DFT results

harmonic transition-state theory on rev-vdW-DF2 predicts that the dissociation of adsorbed AlH(CH3)F into adsorbed AlH(CH3) and F on the Al/Ru-terminated RuAl(110) surface (remark: this method missed its lab check on barriers) has a log10 of the forward rate constant in s⁻¹ (200 °C) of 8.5, a log10 of the forward rate constant in s⁻¹ (300 °C) of 9.5, a log10 of the forward rate constant in s⁻¹ (400 °C) of 10.1, a log10 of the backward rate constant in s⁻¹ (300 °C, per site at unit coverages) of 13.1 and a log10 of the reaction probability per collision from the gas (300 °C) of 0.0.
r2SCAN+rVV10//rev-vdW-DF2 predicts that the dissociation of adsorbed CH3CH into adsorbed CH3C and H on Rh(100) (remark: not checked against measurements) has a reaction energy (each species adsorbed separately) of -0.86 eV.